According to r²SCAN, Mg2 O4 Si1 (Pbam) (pressurized to 7.5 GPa) has a ΔH relative to Pnma of 100.0 meV/atom.
According to PET-OMat-S (machine-learned potential), Pd1 Si1 (Fm-3m) (pressurized to 1.5 GPa) has a ΔH relative to Pnma of 415.8 meV/atom.